When monoclinic O1 P2 Sc6 (P2₁/c) is calculated with r2SCAN, the unscreened Drude ħω_p is 1.47 eV, the smallest eigenvalue of the unscreened plasma frequency tensor is 1.39 eV, the lowest plasmon energy is 15.93 eV, the plasmonic quality factor −ε1/ε2 at 633 nm is 0.00, the solar absorptance of an opaque sample is 53 % and the luminous transmittance of a 10 nm thick film is 41 %. When tetragonal intermetallic MgAu₅Zn₄ (P4/mmm) is calculated with r2SCAN, the unscreened Drude ħω_p is 8.61 eV, the smallest eigenvalue of the unscreened plasma frequency tensor is 7.66 eV, the plasmonic quality factor −ε1/ε2 at 633 nm is 1.1, the solar absorptance of an opaque sample is 18 %, the luminous transmittance of a 10 nm thick film is 23 % and the hyperbolic window width is 0.00 eV. When tetragonal lanthanum iridium gallium germanide LaIr₂GaGe (P4/nmm) is calculated with r2SCAN, the unscreened Drude ħω_p is 4.01 eV, the smallest eigenvalue of the unscreened plasma frequency tensor is 3.21 eV, the lowest plasmon energy is 14.39 eV, the solar absorptance of an opaque sample is 46 %, the luminous transmittance of a 10 nm thick film is 24 % and the hyperbolic window width is 0.00 eV. We ran r2SCAN on tetragonal intermetallic Ir₄PdIn₅ (P4/mmm) and found that its unscreened Drude ħω_p is 5.74 eV, its smallest eigenvalue of the unscreened plasma frequency tensor is 5.38 eV, its lowest plasmon energy is 14.67 eV, its solar absorptance of an opaque sample is 43 %, its luminous transmittance of a 10 nm thick film is 34 % and its hyperbolic window width is 0.00 eV. We ran r2SCAN on tetragonal europium ruthenium phosphide EuRu₂P₂ (I4/mmm) and found that its unscreened Drude ħω_p is 3.65 eV, its smallest eigenvalue of the unscreened plasma frequency tensor is 3.57 eV, its lowest plasmon energy is 18.60 eV, its solar absorptance of an opaque sample is 51 %, its luminous transmittance of a 10 nm thick film is 33 % and its hyperbolic window width is 0.00 eV. We ran r2SCAN on half-Heusler TiFeSb and found that its unscreened Drude ħω_p is 3.17 eV, its lowest plasmon energy is 0.86 eV, its transparency window width above the plasmon energy is 0.00 eV, its solar absorptance of an opaque sample is 57 %, its luminous transmittance of a 10 nm thick film is 32 % and its avg. Im ε_inter for λ from 800 to 2500 nm is 7.4. We ran r2SCAN on orthorhombic intermetallic Sc₂AuAl₃ (Pmm2) and found that its unscreened Drude ħω_p is 4.14 eV, its smallest eigenvalue of the unscreened plasma frequency tensor is 3.32 eV, its lowest plasmon energy is 13.66 eV, its plasmonic quality factor −ε1/ε2 at 633 nm is 0.07, its solar absorptance of an opaque sample is 43 % and its luminous transmittance of a 10 nm thick film is 28 %. When Ba2Mg5Zn12 (R-3m) is calculated with r2SCAN, the unscreened Drude ħω_p is 3.33 eV, the smallest eigenvalue of the unscreened plasma frequency tensor is 3.14 eV, the lowest plasmon energy is 10.87 eV, the plasmonic quality factor −ε1/ε2 at 633 nm is 0.83, the solar absorptance of an opaque sample is 26 % and the luminous transmittance of a 10 nm thick film is 21 %. We ran r2SCAN on trigonal intermetallic ScPd₃Ga₂ (P-3m1) and found that its unscreened Drude ħω_p is 5.43 eV, its smallest eigenvalue of the unscreened plasma frequency tensor is 4.58 eV, its lowest plasmon energy is 13.44 eV, its plasmonic quality factor −ε1/ε2 at 633 nm is 0.29, its solar absorptance of an opaque sample is 40 % and its luminous transmittance of a 10 nm thick film is 40 %. When orthorhombic palladium titanium nitride PdTi₆N₄ (Cmcm) is calculated with r2SCAN, the unscreened Drude ħω_p is 2.81 eV, the smallest eigenvalue of the unscreened plasma frequency tensor is 1.88 eV, the lowest plasmon energy is 11.92 eV, the plasmonic quality factor −ε1/ε2 at 633 nm is 0.22, the solar absorptance of an opaque sample is 40 % and the luminous transmittance of a 10 nm thick film is 28 %. When orthorhombic intermetallic Mg₃AuZn (Imma) is calculated with r2SCAN, the unscreened Drude ħω_p is 4.83 eV, the smallest eigenvalue of the unscreened plasma frequency tensor is 4.20 eV, the lowest plasmon energy is 9.67 eV, the plasmonic quality factor −ε1/ε2 at 633 nm is 0.70, the solar absorptance of an opaque sample is 25 % and the luminous transmittance of a 10 nm thick film is 20 %. We ran r2SCAN on ScMg5Ag4 (P4/mmm) and found that its unscreened Drude ħω_p is 6.15 eV, its smallest eigenvalue of the unscreened plasma frequency tensor is 6.03 eV, its lowest plasmon energy is 8.95 eV, its plasmonic quality factor −ε1/ε2 at 633 nm is 0.75, its solar absorptance of an opaque sample is 23 % and its luminous transmittance of a 10 nm thick film is 25 %. We ran r2SCAN on trigonal intermetallic Ca₂PdAu₆ (P-3m1) and found that its unscreened Drude ħω_p is 4.29 eV, its plasmonic quality factor −ε1/ε2 at 633 nm is 0.35, its solar absorptance of an opaque sample is 36 %, its luminous transmittance of a 10 nm thick film is 28 %, its hyperbolic window width is 0.00 eV and its avg. Im ε_inter for λ from 800 to 2500 nm is 45. We ran r2SCAN on UCo2 (Fd-3m) and found that its unscreened Drude ħω_p is 3.12 eV, its plasmonic quality factor −ε1/ε2 at 633 nm is 0.11, its solar absorptance of an opaque sample is 34 %, its luminous transmittance of a 10 nm thick film is 12 % and its avg. Im ε_inter for λ from 800 to 2500 nm is 72. When tetragonal intermetallic Pd₂AuAl₃ (P4/mmm) is calculated with r2SCAN, the unscreened Drude ħω_p is 7.77 eV, the smallest eigenvalue of the unscreened plasma frequency tensor is 7.32 eV, the lowest plasmon energy is 18.01 eV, the plasmonic quality factor −ε1/ε2 at 633 nm is 0.14, the solar absorptance of an opaque sample is 30 % and the luminous transmittance of a 10 nm thick film is 28 %. When orthorhombic intermetallic CaInBi (Pnma) is calculated with r²SCAN+rVV10, the unscreened Drude ħω_p is 2.72 eV, the smallest eigenvalue of the unscreened plasma frequency tensor is 2.54 eV, the lowest plasmon energy is 11.66 eV, the solar absorptance of an opaque sample is 48 %, the luminous transmittance of a 10 nm thick film is 21 % and the hyperbolic window width is 0.00 eV.